First-principles data

When gaseous Fe(C2Me2)(CO)4 (name: (2-butyne)tetracarbonyliron) is calculated with binary-encounter-Bethe (BEB) theory on G0W0 levels//ωB97X-D3(BJ) (remark: not checked against measurements), the peak total electron-impact ionization cross section is 26.3 Å² and the electron energy at the peak of the ionization cross section is 89 eV.
We ran binary-encounter-Bethe (BEB) theory on G0W0 levels//ωB97X-D3(BJ) on gaseous RhH2Cl (name: chlorodihydridorhodium) (remark: not checked against measurements; a species has a lower, rearranged form) and found that its peak total electron-impact ionization cross section is 10.9 Å² and its electron energy at the peak of the ionization cross section is 72 eV.
We ran binary-encounter-Bethe (BEB) theory on G0W0 levels//ωB97X-D3(BJ) on gaseous InMe2(CF3) (name: dimethyl(trifluoromethyl)indium) (remark: this method missed its lab check) and found that its peak total electron-impact ionization cross section is 15.6 Å².
When gaseous InMeF (name: fluoro(methyl)indium) is calculated with binary-encounter-Bethe (BEB) theory on Hartree-Fock orbitals with an ωB97M-V threshold (remark: this method missed its lab check), the peak total electron-impact ionization cross section is 7.78 Å².
We ran binary-encounter-Bethe (BEB) theory on G0W0 levels//ωB97X-D3(BJ) on gaseous BCl2(AsH3) (name: (arsine)dichloroboron) (remark: this method missed its lab check) and found that its peak total electron-impact ionization cross section is 14.9 Å².
When gaseous AlH(NH3) (name: amminehydridoaluminium) is calculated with binary-encounter-Bethe (BEB) theory on G0W0 levels//ωB97X-D3(BJ) (remark: this method missed its lab check), the peak total electron-impact ionization cross section is 8.52 Å².
We ran binary-encounter-Bethe (BEB) theory on Hartree-Fock orbitals with an ωB97M-V threshold on gaseous AlMe2(NEtMe) (name: (ethylmethylamido)dimethylaluminium) (remark: this method missed its lab check) and found that its peak total electron-impact ionization cross section is 19.4 Å².
We ran binary-encounter-Bethe (BEB) theory on Hartree-Fock orbitals with an ωB97M-V threshold on gaseous AsF2Br (name: bromodifluoroarsine) (remark: this method missed its lab check) and found that its peak total electron-impact ionization cross section is 8.29 Å².
When gaseous GaMeI2 (name: diiodo(methyl)gallium) is calculated with binary-encounter-Bethe (BEB) theory on Hartree-Fock orbitals with an ωB97M-V threshold (remark: this method missed its lab check), the peak total electron-impact ionization cross section is 16.0 Å².
When gaseous Ti(SiMe3)(OMe)3 (name: trimethoxo(trimethylsilyl)titanium) is calculated with binary-encounter-Bethe (BEB) theory on Hartree-Fock orbitals with an ωB97M-V threshold (remark: not checked against measurements), the peak total electron-impact ionization cross section is 28.3 Å² and the electron energy at the peak of the ionization cross section is 78 eV.
We ran binary-encounter-Bethe (BEB) theory on Hartree-Fock orbitals with an ωB97M-V threshold on gaseous ZnEt2(SMe2) (name: (dimethyl sulfide)diethylzinc) (remark: this method missed its lab check) and found that its peak total electron-impact ionization cross section is 23.8 Å².
We ran binary-encounter-Bethe (BEB) theory on G0W0 levels//ωB97X-D3(BJ) on gaseous WOCl4(OH2) (name: aquatetrachlorooxotungsten) (remark: not checked against measurements) and found that its peak total electron-impact ionization cross section is 22.0 Å² and its electron energy at the peak of the ionization cross section is 74 eV.